* La<sub>2</sub>Sr<sub>2</sub>Ge<sub>2</sub>O<sub>9</sub>(011) surface (P2<sub>1</sub>/c, no. 14): r2SCAN meta-GGA surface energy σ 1.00 J m⁻²
* Zn<sub>2</sub>Au (I4/mmm, no. 139): r²SCAN, from the Fermi surface mean intraband plasma frequency 8.69 eV
* Ag<sub>2</sub>GeCl<sub>6</sub> (P-31m, no. 162): r²SCAN+rVV10 ΔH<sub>f</sub> -0.81 eV per atom
* GeAsPo3 (P21/m): r2SCAN meta-GGA modulus of elasticity in shear 10 GPa, modulus of elasticity 25 GPa
* V<sub>2</sub>FeO<sub>6</sub> (P2<sub>1</sub>/c, no. 14): r²SCAN+U V/N 13.9 Å³ per atom
* Nb<sub>7</sub>Cu<sub>3</sub>O<sub>19</sub>(100) surface (C2, no. 5): r²SCAN+U surface energy σ 0.64 J m⁻²
* chalcopyrite ZnSnN2 (I-42d): HSE06 hybrid DFT calculated electronic band gap 1.19 eV
* beta-manganese monoboride: r2SCAN meta-GGA K<sub>0</sub> 271 GPa